Compound	Symmetry	Case	Functional	Remark	Result
ordered Sn0.2Ge0.8	#8	V_{Ge}^{0} center (site 3 of 8), 30-atom cell, Ge-rich	DFT-HSE06	doubtful: it includes the strain energy of another functional's geometry	defect formation energy 2.4 eV
Ag2SnS2Se	#36	(100) facet, 6.1 Å film	DFT-PBEsol	-	surface energy 0.2 J/m²
RbMgIrCl6	#149	(11-20) facet, 6.3 Å film	HSEsol+SOC	doubtful: it includes the strain energy of another functional's geometry	surface energy 0.4 J/m²
ordered ZrSe0.75Te1.25	#6	-	r²SCAN+SOC	doubtful: it includes the strain energy of another functional's geometry	energy of formation -1.2 eV per atom